SiO₂(101) (α-cristobalite, 4.9 single silanols/nm²), reaction Mg-O-H* + Ti(OMe)4 → Mg-O-Ti(OMe)3* + MeOH (next cycle's ligand exchange; following O-H* + MgCp2 → O-Mg(C5H5)* + CpH and then O-Mg(C5H5)* + H2O → O-Mg(OH)* + CpH; the grafted Mg is bonded to two O and one OH of the surface), 1.63 nm² cell by r²SCAN+rVV10 (remark: this method missed its lab check on barriers; the starting surface has a lower form) → forward barrier from the adsorbed state 0.81 eV, barrier height measured from the separated reactants -1.33 eV, ΔE‡_rev (adsorbed products → TS) 0.44 eV, overall activation energy (maximum energy increase from any state to any later state, including desorption) 1.29 eV
cubic GaP, substitutional zirconium impurity at the gallium site, charge -1, spin 1, about Td symmetry, nucleus: P with 4 Ga at 2.35 to 2.37 Å, 4.53 Å from the atom with the most spin, mean of 12 alike by PBEsol on HSE06 geometries (remark: a mean over unlike nuclei or directions; the isotropic part lacks core polarization; in a test radical the isotropic part was over 25% off the all-electron value) → ³¹P isotropic hyperfine interaction a_iso -1.06 MHz, axial hyperfine parameter b of phosphorus-31 (with A∥ = a + 2b) 0.59 MHz
4H-SiC (P63mc), Ti on Si's site next to interstitial F, 4H polytype, charge 0, spin 1/2, on the quasi-cubic site of Si, about Cs symmetry, nucleus: F with 1 C at 1.43 Å and 1 Ti at 1.87 Å, part of the defect, 1.87 Å from the atom with the most spin by HSE (remark: this charge is never the stable one; rough, as it's sensitive to the k-mesh; in a test radical the isotropic part was over 25% off the all-electron value) → smallest-magnitude principal value of the ¹⁹F hyperfine tensor 15.5 MHz, intermediate-magnitude principal value of the ¹⁹F hyperfine tensor 27.6 MHz, ¹⁹F principal hyperfine coupling constant (largest in magnitude) 46.6 MHz, core contribution to the ¹⁹F Fermi-contact hyperfine coupling -0.97 MHz
surface step AlH₃I* + Cu* → AlH₂I* + CuH* on the Al/Cu-terminated (101) surface of θ-CuAl₂ by r²SCAN+rVV10//rev-vdW-DF2 (remark: the same calculation in rev-vdW-DF2 missed its lab check) → activation energy relative to the separately adsorbed reactants 0.46 eV
polar orthorhombic (Pca21) ZrO2 with Al on 12.5% of the cation sites and compensating vacancies on 3.12% of the O sites, with the dopants clustered on neighbouring sites, stress-free, Zr28Al4O62 cell, uniform polarization reversal with the polar and spacer layers swapping roles by r²SCAN (remark: not checked against measurements) → ferroelectric switching barrier 28.4 meV per formula unit, energy of the polarization-reversed state with respect to the starting state, for a fixed dopant arrangement 25.3 meV per formula unit, P_sp (half the switching charge along c) 39.3 μC/cm²
the second transition state in the aqueous cleavage of the Si-O bond of Si(OH)3-OSi(OH)3 (a cluster model of SiO2) by H3PO4, no further explicit waters, etchant at 1 mol/L, associative path; at this point: Si-O breaks by ωB97M-V/SMD//B3LYP-D4 (remark: the vibrations don't confirm a saddle) → Si-O Wiberg bond order (bond to the leaving group) 0.27, net atomic charge of the silicon centre from intrinsic atomic orbitals 1.91 e, intrinsic atomic orbital (IAO) charge of the departing oxygen -0.83 e
excess Sr atom dissolved in porous OSG (SiCOH) at two methyl groups per three Si, charge +2, mean over cells' lowest sites by r²SCAN (remark: the glass is a bond-switching model) → Bader charge of Sr 1.70 e, M_tot 0.0 Bohr magnetons
reaction NiO(iPr-dad)* → Ni(iPr-dad)* + O* on Ni(111), iPr-dad: 1,4-diisopropyl-1,4-diazabutadiene by harmonic transition-state theory on optB88-vdW//rev-vdW-DF2 (remark: the same calculation in rev-vdW-DF2 missed its lab check on barriers; the saddle has no imaginary mode on a rigid slab) → log10 of the forward rate coefficient in s⁻¹ at 200 °C 8.1, log10 of the forward rate coefficient in s⁻¹ at 300 °C 8.9, log10 of the forward rate coefficient in s⁻¹ at 400 °C 9.5, log10(k_rev/s⁻¹) at 300 °C, per site at unit coverages 11.2
α-GaN, complex of a substitutional scandium impurity at the gallium site and a substitutional manganese impurity at the gallium site, charge +2, spin 1, about Cs symmetry by HSE → total spin-up minus spin-down population of the Ga atoms 0.09 electrons, total spin-up minus spin-down population of the Mn atoms 2.19 electrons, total spin-up minus spin-down population of the N atoms -0.30 electrons, total spin-up minus spin-down population of the Sc atoms 0.01 electrons
the aqueous cleavage of the Si-N bond of SiF3-NHSiH3 (a cluster model of silicon nitride) by HF2⁻, 6 further explicit waters, etchant at 1 mol/L, associative path by ωB97M-V/SMD//B3LYP-D4 (remark: this method missed its lab check; the vibrations don't confirm a saddle) → electronic energy of the Si–O bond-forming first transition state with respect to the separated reactants -7.7 kJ mol⁻¹
aqueous cleavage of the Si-C bond of SiH-CH2 at a corner of the cage Si4(CH2)6, whose other corners bear H (a cluster model of SiC) by acid hydrolysis with H3O⁺, 3 further explicit waters, etchant at 1 mol/L, dissociative path by PBE0-D3(BJ)/SMD//B3LYP-D4 (remark: this method missed its lab check; in ωB97M-V/SMD it lies below a neighboring minimum, so is no barrier from that side; probably too high, as the hydronium must stay beside the bond) → Gibbs energy of the second transition state relative to the separated reactants (Si-C breaks, 25 °C) 165.6 kJ/mol
reaction Ni(iPr-dad)2* → Ni(iPr-dad)* + iPr-dad* on Ni/Si-terminated NiSi(111) precovered with 2.6 H per nm², 1.54 nm² cell, iPr-dad: 1,4-diisopropyl-1,4-diazabutadiene by rev-vdW-DF2 (remark: this method missed its lab check on clean surfaces' barriers; the layer rearranges into a higher form than its reference, and a lower one may exist; the clean surface's value is doubtful; DFT didn't follow the whole path; the saddle is mainly another motion than the bond's breaking; it binds differently on the clean surface) → transition-state energy relative to that on the clean surface, both referenced to the gas phase 1.15 eV